Simulation summary

AgAsIn2Te2 (space group I-4m2), (100) face, AgAsIn2Te2 termination above AgAsIn2Te2, from the bulk band edges by r2SCAN+rVV10 => ionisation energy 4.93 eV
Ge2O8ScTa (space group I-4m2), (100) face, O termination above O and ScGe2TaO4, from the bulk band edges by HSE06 => ionisation energy 8.90 eV
O8SnZr3 (space group I-42m), (001) face, 2 O termination above ZrSn, from the bulk band edges by r²SCAN => ionisation energy 7.83 eV
GeS8V4 (space group I-4m2), (110) face, 2 S termination above 2 S and 2 V, from the bulk band edges by HSE06 => ionisation energy 5.94 eV
K2BeF4 (dipotassium tetrafluoroberyllate) (space group Pnma), (001) face, K termination above 2 F, from the bulk band edges by r²SCAN => ionisation energy 7.28 eV
InSeTeY (space group R3m), (11-20) face, InSeTeY termination above InSeTeY, from the bulk band edges by HSE06 => ionisation energy 3.84 eV
alpha-zinc diphosphide (space group P43212), (101) face, Zn (out of ZnP) termination above P (out of ZnP) and P, from the bulk band edges by HSE06 => ionisation energy 5.58 eV
AlCuGeSe4 (space group I-4), (001) face, a half layer of Al termination above 2 Se, from the bulk band edges by HSE06 => ionisation energy 6.20 eV
perovskite lanthanum lutetium oxide, (100) face, 2 O termination above LaO, from the bulk band edges by HSE06 => ionisation energy 6.44 eV
Ba6Bi2O18Te3 (space group Immm), (001) face, 2 O termination above BiTeO2, from the bulk band edges by HSE06 => ionisation energy 6.46 eV
BaBeF4 (space group Pnma), (210) surface, ending in F over F and BaBeF, from the bulk band edges by HSE06 => ionisation energy 10.59 eV
BiLuO4 (space group C2/c), (021) face, a half layer of O termination above a half layer of O and O, from the bulk band edges by HSE06 => ionisation energy 7.48 eV
BN (boron nitride) (space group Fmm2), (010) face, BN termination above BN, from the bulk band edges by r2SCAN+rVV10 => ionisation energy 5.85 eV
BaCaMgO8Si2Sr (space group P3m1), (11-20) face, 2 O termination above BaSrCaMgSi2O4, from the bulk band edges by r²SCAN => ionisation energy 6.35 eV
ordered SnSe1.5S0.5 (space group P-1), (-111) face, Se termination above S, from the bulk band edges by r2SCAN+rVV10 => ionisation energy 6.29 eV
Cu4In3AlSe8 (space group P1), (001) surface, ending in Se over In and Se, from the bulk band edges by r²SCAN => ionisation energy 5.11 eV